Calculated properties

r²SCAN molecular dynamics run on rearranged form of bare β-Si3N4(0001), one impact of a neutral 25 eV N atom, incident along the normal, aimed at a point 0.1 Å from the highest Si atom, on a line that passes 0.10 Å from Si 0.6 Å below the top and 1.66 Å from N at the top, slab at 0 K, depths below the host's highest atom, negative above it (remark: one trajectory, not a mean) finished: kinetic energy of the projectile at t = 26.6 fs = 3.51 eV, kinetic energy of the projectile at t = 36.4 fs = 3.37 eV, kinetic energy of the projectile at t = 45.6 fs = 3.35 eV
r²SCAN molecular dynamics run on dimerized Si(100) (2×1) with a single H chemisorbed on every dimer atom, one impact of a neutral 25 eV H atom, normal incidence aimed 1.92 Å from one Si and 0.14 Å from another, these lying 1.2 Å and 2.5 Å below the top respectively, slab at 0 K, host's highest atom as depth zero with negative values above it (remark: the pseudopotentials make the closest collision's repulsion too low; one trajectory, not a mean) finished: kinetic energy of the projectile at t = 0.1 fs = 25.05 eV, kinetic energy of the projectile at t = 1 fs = 25.08 eV, kinetic energy of the projectile at t = 1.9 fs = 25.13 eV, kinetic energy of the projectile at t = 2.9 fs = 25.22 eV, kinetic energy of the projectile at t = 3.8 fs = 25.36 eV, kinetic energy of the projectile at t = 4.7 fs = 25.37 eV